Simulation summary

Compound & Symmetry & Case & Method & Result \\
\hline
Ba incorporated in a 8-nanometer Ga₁₈In₁₈N₃₆ film & - & - & HSE06 with charge correction, with the valence edge from PBE+U shifted to HSE06 & level above the valence edge 1.120 eV \\
monoclinic AsPSe₃ & P2₁/c & - & HSE06 & calculated least direct gap 2.52 eV \\
orthorhombic La₄C₂F₅ & Immm & - & the learned potential PET-MAD, at its own relaxed structure and not DFT's & volume in a learned potential, at its own relaxed structure 18.54 Å³ per atom; formation energy in a learned potential, at its own relaxed structures -2.811 eV per atom; energy above rivals in a learned potential, at its own relaxed structures 81 meV per atom \\
orthorhombic Sn₂TeO₇ & C222₁ & - & G0W0@r2SCAN & calculated band gap by G0W0 2.77 eV \\
rhombohedral Tl₂AlBO₄ & R3 & - & HSE06 & calculated least direct gap 4.11 eV; density 8.20 g/cm³; energy above competing phases 152 meV/atom \\
tetragonal V₉Pt intermetallic & P4/m & (110) slab & PBE & surface energy 2.64 J/m² \\
rhombohedral Ca₂Pd₃Ga intermetallic & R3̄m & (101̄1) slab, another cut & r2SCAN & surface energy 1.10 J/m² \\
Y-doped Cu Σ5(310) grain boundary & - & - & PBE & boundary energy -0.803 J/m²; segregation energy -2.18 eV per solute; segregation energy of the least bound solute -2.18 eV; boundary expansion 1.34 Å \\